Simulation summary

tetragonal CeNI (#129) | rVV10 | energy of formation: -1.79 eV per atom
GaAl3N2Bi2 (Cmm2) | LDA | energy of formation: -0.39 eV per atom
MgSrNF (R3m) | GGA-PBEsol | energy of formation: -1.73 eV per atom
orthorhombic ordered Cd0.2Hg0.8Se (#44) | r²SCAN | energy of formation: -0.35 eV per atom
orthorhombic BaSrIn2N2 (#74) | LDA (remark: doubtful: it includes the strain energy of another functional's geometry) | energy of formation: -0.61 eV per atom
monoclinic In3GaTe2S2 (#8) | PBEsol+D3(BJ) (remark: doubtful: it includes the strain energy of another functional's geometry) | energy of formation: -0.37 eV per atom
tetragonal WRu2In (#123) | WC | energy of formation: 0.03 eV per atom
triclinic AgGaCl3Br (#1) | r2SCAN+D3(BJ)-ATM (remark: doubtful: it includes the strain energy of another functional's geometry) | energy of formation: -1.11 eV per atom
WNi3In2 (P4/mmm) | HSE | energy of formation: 0.03 eV per atom
tetragonal K2MnF2Cl4 (#139) | WC | energy of formation: -1.85 eV per atom
Rb2NaIrCl6 (I4/m) | LDA | energy of formation: -1.79 eV per atom
hexagonal MgCd2Se3 (#186) | OFR2 | energy of formation: -0.88 eV per atom
tetragonal SrZn2AlSi (#107) | HSE (remark: doubtful: it includes the strain energy of another functional's geometry) | energy of formation: -0.30 eV per atom
BaY2O2 (I4/mmm) | BLYP | energy of formation: -2.45 eV per atom
Ca3Bi2 (P-3m1) | GGA-PBEsol | energy of formation: -0.87 eV per atom [measured: formation enthalpy -448 kJ/mol (La2O3 type (D5_2), 298 K)]
rhombohedral ScInS3 (#161) | r2SCAN+D3(BJ)-ATM (remark: doubtful: it includes the strain energy of another functional's geometry) | energy of formation: -1.53 eV per atom